Simulation summary

Q: What does r²SCAN give for Zr2S (No. 164)?
A: The theoretical band gap is 0.00 eV.

Q: What does HSE06 give for ScTe4 (No. 124)?
A: The theoretical band gap is 0.00 eV.

Q: What does r²SCAN give for an anti-CdCl2-type Cs2O(11-20) slab (film thickness 8.3 Å)?
A: The ionization energy is 2.00 eV.

Task: estimate the HSE06 result for Ga replacing Sn in SnGe3 (No. 122) (substituted fraction x = 1/8).
Answer: substitution energy 0.15 eV

Q: What does r2SCAN+D3(BJ) give for Cd replacing Ga (site 2 of 3) in Cu4Ga3AlO8 (No. 10) (substituted fraction x = 1/6)?
A: The net spin moment of the cell is 1 μB and the largest spin moment on one atom is 0.119 μB.

Task: estimate the r²SCAN result for CuAl3 (I4/mmm).
Answer: density of states within about 0.4 eV of the Fermi level 0.354 states/eV per atom

Task: estimate the r²SCAN result for theta-MnN (I4/mmm).
Answer: density of states within about 0.4 eV of the Fermi level 0.305 states/eV per atom and largest spin moment on one atom 3.471 μB
Experimentally, MnN (θ, tetragonally distorted rocksalt, I4/mmm) has an ordered moment of 3.3 μB (for Mn, 298 K, neutron powder diffraction).

Task: estimate the HISS result for the neutral C self-interstitial in SnGe2C (No. 187) (simulation box of 32 atoms) (remark: doubtful: the run may have ended in a false, metastable or unconverged electronic or spin state).
Answer: net spin moment of the cell 0.500 μB

Task: estimate the PBEsol result for the neutral Ta vacancy in LaTa2N4 (No. 63) (42-atom cell, μi = μi(pure element)).
Answer: formation energy 5.45 eV

Q: What does r2SCAN+rVV10 give for a Na2PdH6(111) slab (No. 225) (film thickness 16.7 Å)?
A: The electron affinity is 2.61 eV.

Task: estimate the PBEsol+SOC result for the (001) surface of FeCo4Ni8 (C2/m) (10.1 Å film).
Answer: density of states within about 0.2 eV of the Fermi level 1.284 states/eV per atom, largest spin moment on one atom 2.573 μB and largest orbital moment on one atom, in size 0.146 μB

Task: estimate the r²SCAN result for Pd6Sn2Si (No. 189).
Answer: lattice constant a 6.939 Å, lattice constant c 3.472 Å, density 10.37 g/cm³, mean distance to the nearest neighbour 2.553 Å and shortest distance between two atoms 2.431 Å

Q: What does HSE06 give for the neutral W vacancy (site 1 of 2) in TiNbW4N6 (No. 25) (simulation box of 48 atoms)?
A: The density of states within about 0.4 eV of the Fermi level is 0.240 states/eV per atom.

Q: What does PBEsol give for a La2Fe3(10-10) slab (No. 164) (film thickness 7.0 Å)?
A: The mean distance to the nearest neighbour is 2.328 Å, the distance between the film's outermost nuclei is 5.779 Å and the shortest distance between two atoms is 2.263 Å.

Q: What does HSE06 give for a (10-10) film of BaSr (about 11 Å thick, with Eu for the outermost Ba)?
A: The density of states within about 0.2 eV of the Fermi level is 0.985 states/eV per atom, the spin polarisation near the Fermi level is 5.64 % and the largest spin moment on one atom is 7.300 μB.

Q: What does PBEsol give for Zr3TiTa2Ge4 (Amm2)?
A: The density of states within about 0.4 eV of the Fermi level is 0.496 states/eV per atom, the shear modulus (Hill average) is 98.45 GPa, the Young's modulus (Hill average) is 245.0 GPa, the energy of mixing from Ti2TaGe2 and Zr2TaGe2 in the P4/mbm structure is 15.89 meV/atom, the Poisson's ratio (Hill average) is 0.244 and the longitudinal speed of sound in a polycrystal is 5.595 km/s.